DFT results

Crystal  Symmetry  System  Functional  Remark  Result
monoclinic hafnium dioxide  P2_1/c  tin atom occupying a hafnium lattice site adjacent to a carbon atom occupying an oxygen lattice site, 4-fold Hf-coordinated O site, mean distance 2.20 Å, total magnetic moment 1 μB for q = -1 and 0 μB for q = -2  HISS + one-dimensional multiphonon theory with HSE06 coupling  one charge is never the lowest (negative U); such values missed their lab check badly, and real capture can be far faster  direct multiphonon electron capture cross-section at room temperature, charge state -1 1.8e-24 cm²
monoclinic ZrO2  P21/c  Pt on Zr's site, net spin 1 μB at charge -3 and 0 μB at charge -4, in a metastable form at charge -4  r2SCAN + one-dimensional multiphonon theory with HSE06 coupling  one charge is never the lowest (negative U); it has rearranged away from the named sites; the repulsion is overstated; such values missed their lab check badly, and real capture can be far faster  direct multiphonon electron capture cross-section at room temperature, charge state -3 1.5e-23 cm²
hexagonal La2O3  P-3m1  Ge on La's site, net spin 0 μB at charge -1 and 1 μB at charge -2  r2SCAN + one-dimensional multiphonon theory with HSE06 coupling  one charge is never the lowest (negative U); one vibration describes it poorly; from an extrapolated curve; such values missed their lab check badly, and real capture can be far faster  direct multiphonon electron capture cross-section at room temperature, charge state -1 2e-24 cm²
rutile SnO2  P42/mnm  Zn on Sn's site, net spin 1 μB at charge -1 and 0 μB at charge -2  HISS + one-dimensional multiphonon theory with HSE06 coupling  from an extrapolated curve; near or past the s-wave limit, so it only shows fast capture; such values missed their lab check badly, and real capture can be far faster  hole trapping cross-section at room temperature, direct multiphonon mechanism, trap charge -2 before capture 5.7e-13 cm²
diamond cubic elemental silicon  -  substitutional platinum adjacent to substitutional aluminum, N↑ − N↓ equivalent to 0 μB at q = +1 and 1 μB at q = 0  r2SCAN + one-dimensional multiphonon theory with HSE06 coupling  such values missed their lab check badly, and real capture can be far faster  hole trapping cross-section at room temperature, direct multiphonon mechanism, trap charge 0 before capture 1.7e-14 cm²
MgO  Fm-3m  Li on Mg's site, net spin 1 μB at charge 0 and 0 μB at charge -1  HISS + one-dimensional multiphonon theory with HSE06 coupling  from an extrapolated curve; near or past the s-wave limit, so it only shows fast capture; such values missed their lab check badly, and real capture can be far faster  hole trapping cross-section at room temperature, direct multiphonon mechanism, trap charge -1 before capture 2.4e-13 cm²
β-gallia  C2/m  oxygen self-interstitial, N↑ − N↓ equivalent to 1 μB at q = +1 and 0 μB at q = 0  DD-r2SCAN + one-dimensional multiphonon theory with HSE06 coupling  the host also self-traps holes; from an extrapolated curve; such values missed their lab check badly, and real capture can be far faster  hole trapping cross-section at room temperature, direct multiphonon mechanism, trap charge 0 before capture 6.6e-16 cm²
cubic indium sesquioxide  -  mercury atom occupying an indium lattice site, 6-fold O-coordinated In site, mean distance 2.19 Å, total magnetic moment 1 μB for q = 0 and 0 μB for q = -1  DD-r2SCAN + one-dimensional multiphonon theory with HSE06 coupling  other routes probably dominate; such values missed their lab check badly, and real capture can be far faster  direct multiphonon electron capture cross-section at room temperature, charge state 0 6.1e-21 cm²
hexagonal germanium oxide  -  magnesium atom occupying a germanium lattice site, N↑ − N↓ equivalent to 1 μB at q = +1 and 0 μB at q = 0  DD-r2SCAN + one-dimensional multiphonon theory with HSE06 coupling  it has rearranged away from the named sites; the same atoms are lower as another defect; from an extrapolated curve; such values missed their lab check badly, and real capture can be far faster  hole trapping cross-section at room temperature, direct multiphonon mechanism, trap charge 0 before capture 9.2e-20 cm²
alpha-quartz silicon dioxide  -  copper at an interstitial site adjacent to a carbon atom occupying an oxygen lattice site, spin-polarized, total moment 1 μB at charge state -2 and 0 μB at charge state -3, not the lowest-energy structure but a metastable one at charge state -2  r2SCAN + one-dimensional multiphonon theory with HSE06 coupling  one charge is never the lowest (negative U); an unsure charge correction; the repulsion is overstated; such values missed their lab check badly, and real capture can be far faster  direct multiphonon electron capture cross-section at room temperature, charge state -2 1.1e-24 cm²
wurtzite GaN  P63mc  Fe on Ga's site next to a vacancy of Ga, net spin 5 μB at charge -1 and 6 μB at charge -2  DD-r2SCAN + one-dimensional multiphonon theory with HSE06 coupling  may be a broken-symmetry spin state; the spin is unsure; from an extrapolated curve; other routes probably dominate; such values missed their lab check badly, and real capture can be far faster  hole trapping cross-section at room temperature, direct multiphonon mechanism, trap charge -2 before capture 1.2e-22 cm²
InGaZnO4  P2/m  Ga on Zn's site next to a vacancy of In, with its cations ordered, on the In site with 6 O neighbours at a mean 2.19 Å, net spin 2 μB at charge 0 and 1 μB at charge -1  HISS + one-dimensional multiphonon theory with HSE06 coupling  one charge is never the lowest (negative U); the same atoms are lower as another defect; other routes probably dominate; such values missed their lab check badly, and real capture can be far faster  hole trapping cross-section at room temperature, direct multiphonon mechanism, trap charge -1 before capture 1.9e-15 cm²
B4 zinc(II) oxide  -  zinc-site vacancy adjacent to a nitrogen atom occupying an oxygen lattice site, spin-polarized, total moment 2 μB at charge state +1 and 1 μB at charge state 0, not the lowest-energy structure but a metastable one at charge state +1  HISS + one-dimensional multiphonon theory with HSE06 coupling  one charge is never the lowest (negative U); such values missed their lab check badly, and real capture can be far faster  hole trapping cross-section at room temperature, direct multiphonon mechanism, trap charge 0 before capture 5.3e-19 cm²
h-boron nitride  -  hydrogen at an interstitial site, N↑ − N↓ equivalent to 0 μB at q = +1 and 1 μB at q = 0  r2SCAN + one-dimensional multiphonon theory with HSE06 coupling  one charge is never the lowest (negative U); the carrier changes its orbital on the way; from an extrapolated curve; such values missed their lab check badly, and real capture can be far faster  direct multiphonon electron capture cross-section at room temperature, charge state +1 1.8e-14 cm²
4H-carborundum  P6_3mc  carbon-site vacancy adjacent to a phosphorus atom occupying a carbon lattice site, hk configuration on C sites, total magnetic moment 0 μ_B for q = +1 and 1 μ_B for q = 0  r2SCAN + one-dimensional multiphonon theory with HSE06 coupling  one charge is never the lowest (negative U); from an extrapolated curve; other routes probably dominate; such values missed their lab check badly, and real capture can be far faster  direct multiphonon electron capture cross-section at room temperature, charge state +1 1.6e-15 cm²; hole trapping cross-section at room temperature, direct multiphonon mechanism, trap charge 0 before capture 8.2e-20 cm²
2H-WSe2  P63/mmc  Cl on Se's site, net spin 0 μB at charge +1 and 1 μB at charge 0  HISS + one-dimensional multiphonon theory with HSE06 coupling  the carrier changes its orbital on the way; from an extrapolated curve; near or past the s-wave limit, so it only shows fast capture; such values missed their lab check badly, and real capture can be far faster  direct multiphonon electron capture cross-section at room temperature, charge state +1 1.6e-13 cm²
rutile (titania)  -  palladium atom occupying a titanium lattice site, N↑ − N↓ equivalent to 0 μB at q = 0 and 1 μB at q = -1  DD-r2SCAN + one-dimensional multiphonon theory with HSE06 coupling  depends on the cell's size; from an extrapolated curve; such values missed their lab check badly, and real capture can be far faster  direct multiphonon electron capture cross-section at room temperature, charge state 0 1.3e-17 cm²
alpha-aluminium oxide  R-3c  tantalum at an interstitial site, spin-polarized, total moment 1 μB at charge state 0 and 2 μB at charge state -1, not the lowest-energy structure but a metastable one at charge state 0  HSE06 + one-dimensional multiphonon theory  one charge is never the lowest (negative U); the spin is unsure; one vibration describes it poorly; from an extrapolated curve; such values missed their lab check badly, and real capture can be far faster  direct multiphonon electron capture cross-section at room temperature, charge state 0 3.4e-22 cm²; direct multiphonon electron capture cross-section at 450 K, charge state 0 7.3e-20 cm²; direct multiphonon electron capture coefficient at room temperature for the defect in charge state 0 6.4e-15 cm³/s; apparent activation energy for thermally activated electron capture, from σn(T) near 300 K, capture at charge 0 0.40 eV
disilicon dinitride oxide  Cmc2_1  nitrogen on the oxygen site, N↑ − N↓ equivalent to 1 μB at q = 0 and 0 μB at q = -1  HSE06 + one-dimensional multiphonon theory  from an extrapolated curve; other routes probably dominate; near or past the s-wave limit, so it only shows fast capture; such values missed their lab check badly, and real capture can be far faster  hole trapping cross-section at room temperature, direct multiphonon mechanism, trap charge -1 before capture 6.1e-15 cm²; hole trapping cross-section at 150 K, direct multiphonon mechanism, trap charge -1 before capture 7.7e-15 cm²; hole trapping cross-section at 450 K, direct multiphonon mechanism, trap charge -1 before capture 7.7e-15 cm²; nonradiative hole capture coefficient at room temperature, direct multiphonon emission, for a centre initially in charge state -1 4.7e-08 cm³/s; thermal activation energy of σp near 300 K, hole capture by the defect in charge state -1 0.01 eV
cubic Y2O3  Ia-3  Ni on Y's site, on the Y site with 6 O neighbours at a mean 2.28 Å, net spin 2 μB at charge -1 and 1 μB at charge -2, in a metastable form at charge -1  DD-r2SCAN + one-dimensional multiphonon theory with HSE06 coupling  one vibration describes it poorly; a real capture probably passes through an excited state; such values missed their lab check badly, and real capture can be far faster  direct multiphonon electron capture cross-section at room temperature, charge state -1 2.1e-18 cm²
wurtzite AlN  P63mc  Sr on Al's site, net spin 2 μB at charge +1 and 1 μB at charge 0  HSE06 + one-dimensional multiphonon theory  the carrier changes its orbital on the way; from an extrapolated curve; such values missed their lab check badly, and real capture can be far faster  hole trapping cross-section at room temperature, direct multiphonon mechanism, trap charge 0 before capture 7.3e-15 cm²; hole trapping cross-section at 150 K, direct multiphonon mechanism, trap charge 0 before capture 1.1e-14 cm²; hole trapping cross-section at 450 K, direct multiphonon mechanism, trap charge 0 before capture 5.4e-15 cm²; nonradiative hole capture coefficient at room temperature, direct multiphonon emission, for a centre initially in charge state 0 6.8e-08 cm³/s; thermal activation energy of σp near 300 K, hole capture by the defect in charge state 0 -0.02 eV
zincblende gallium(III) arsenide  -  arsenic-site vacancy adjacent to a nitrogen atom occupying an arsenic lattice site, N↑ − N↓ equivalent to 0 μB at q = +1 and 1 μB at q = 0  HSE06 + one-dimensional multiphonon theory  one charge is never the lowest (negative U); from an extrapolated curve; such values missed their lab check badly, and real capture can be far faster  direct multiphonon electron capture cross-section at room temperature, charge state +1 4.2e-13 cm²; direct multiphonon electron capture cross-section at 150 K, charge state +1 1e-12 cm²; direct multiphonon electron capture cross-section at 450 K, charge state +1 2.4e-13 cm²; direct multiphonon electron capture coefficient at room temperature for the defect in charge state +1 2e-05 cm³/s; apparent activation energy for thermally activated electron capture, from σn(T) near 300 K, capture at charge +1 -0.03 eV
cubic scandium(III) oxide  Ia-3  fluorine atom occupying an oxygen lattice site, N↑ − N↓ equivalent to 0 μB at q = +1 and 1 μB at q = 0  DD-r2SCAN + one-dimensional multiphonon theory with HSE06 coupling  from an extrapolated curve; other routes probably dominate; such values missed their lab check badly, and real capture can be far faster  direct multiphonon electron capture cross-section at room temperature, charge state +1 1.1e-14 cm²
c-boron monoarsenide  -  titanium atom occupying a boron lattice site, spin-polarized, total moment 0 μB at charge state +1 and 1 μB at charge state 0, not the lowest-energy structure but a metastable one at charge state +1  HSE06 + one-dimensional multiphonon theory  other routes probably dominate; such values missed their lab check badly, and real capture can be far faster  hole trapping cross-section at room temperature, direct multiphonon mechanism, trap charge 0 before capture 9.7e-24 cm²; hole trapping cross-section at 150 K, direct multiphonon mechanism, trap charge 0 before capture 2.3e-24 cm²; hole trapping cross-section at 450 K, direct multiphonon mechanism, trap charge 0 before capture 3.4e-23 cm²; nonradiative hole capture coefficient at room temperature, direct multiphonon emission, for a centre initially in charge state 0 1.6e-16 cm³/s; thermal activation energy of σp near 300 K, hole capture by the defect in charge state 0 0.07 eV
germanium-I  -  substitutional aluminum adjacent to substitutional aluminum, N↑ − N↓ equivalent to 1 μB at q = -1 and 0 μB at q = -2  HSE06 + one-dimensional multiphonon theory  the pair isn't bound at some charges; from an extrapolated curve; such values missed their lab check badly, and real capture can be far faster  hole trapping cross-section at room temperature, direct multiphonon mechanism, trap charge -2 before capture 4.2e-14 cm²; hole trapping cross-section at 150 K, direct multiphonon mechanism, trap charge -2 before capture 1.9e-14 cm²; hole trapping cross-section at 450 K, direct multiphonon mechanism, trap charge -2 before capture 6.2e-14 cm²; nonradiative hole capture coefficient at room temperature, direct multiphonon emission, for a centre initially in charge state -2 7.9e-07 cm³/s; thermal activation energy of σp near 300 K, hole capture by the defect in charge state -2 0.03 eV
β-Si3N4  P63/m  Ge on Si's site next to interstitial H, net spin 1 μB at charge 0 and 0 μB at charge -1  HISS + one-dimensional multiphonon theory with HSE06 coupling  it has rearranged away from the named sites; one charge is never the lowest (negative U); other routes probably dominate; such values missed their lab check badly, and real capture can be far faster  hole trapping cross-section at room temperature, direct multiphonon mechanism, trap charge -1 before capture 2.2e-20 cm²
hafnium zirconate  Pc  carbon atom occupying an oxygen lattice site, at an O site coordinated by 2 Hf and 2 Zr (mean distance 2.19 Å), magnetic moment 1 μB in charge state +5 and 0 μB in charge state +4  HSE06 + one-dimensional multiphonon theory  it has rearranged away from the named sites; one charge is never the lowest (negative U); an unsure charge correction; a lower structure may be missing; from an extrapolated curve; other routes probably dominate; such values missed their lab check badly, and real capture can be far faster  direct multiphonon electron capture cross-section at room temperature, charge state +5 1.4e-23 cm²; direct multiphonon electron capture cross-section at 150 K, charge state +5 1.7e-24 cm²; direct multiphonon electron capture cross-section at 450 K, charge state +5 2.1e-22 cm²; direct multiphonon electron capture coefficient at room temperature for the defect in charge state +5 1.2e-16 cm³/s; apparent activation energy for thermally activated electron capture, from σn(T) near 300 K, capture at charge +5 0.14 eV
C  Fd-3m  W on C's site, net spin 0 μB at charge -2 and 1 μB at charge -3  HSE06 + one-dimensional multiphonon theory  an unsure charge correction; the repulsion is overstated; depends on where the coupling is taken; such values missed their lab check badly, and real capture can be far faster  direct multiphonon electron capture cross-section at room temperature, charge state -2 1.2e-23 cm²; direct multiphonon electron capture cross-section at 450 K, charge state -2 1.8e-22 cm²; direct multiphonon electron capture coefficient at room temperature for the defect in charge state -2 2.1e-16 cm³/s; apparent activation energy for thermally activated electron capture, from σn(T) near 300 K, capture at charge -2 0.19 eV
fluorite cerium(IV) oxide  -  scandium atom occupying a cerium lattice site, N↑ − N↓ equivalent to 3 μB at q = +2 and 2 μB at q = +1  HSE06 + one-dimensional multiphonon theory  the same atoms are lower as another defect; from an extrapolated curve; other routes probably dominate; such values missed their lab check badly, and real capture can be far faster  direct multiphonon electron capture cross-section at room temperature, charge state +2 6.9e-21 cm²; direct multiphonon electron capture cross-section at 150 K, charge state +2 4.1e-22 cm²; direct multiphonon electron capture cross-section at 450 K, charge state +2 7.3e-20 cm²; direct multiphonon electron capture coefficient at room temperature for the defect in charge state +2 3.9e-14 cm³/s; apparent activation energy for thermally activated electron capture, from σn(T) near 300 K, capture at charge +2 0.14 eV
zinc-blende AlAs  F-43m  vacancy of As, net spin 1 μB at charge 0 and 0 μB at charge -1  DD-r2SCAN + one-dimensional multiphonon theory with HSE06 coupling  one charge is never the lowest (negative U); other routes probably dominate; such values missed their lab check badly, and real capture can be far faster  direct multiphonon electron capture cross-section at room temperature, charge state 0 4.1e-20 cm²